Calculated properties

GGA-PBEsol predicts that Al_Ga⁰ in ordered Ga0.25Al0.75As (Amm2) (64 atoms/cell) has a computed widest gap near the Fermi level of 1.141 eV and a computed gap between filled and empty levels of 1.141 eV. In experiments on undoped Ga0.25Al0.75As (alloy, F-43m), the band gap is 2.0 eV (300 K, indirect, Schottky barrier photoresponse).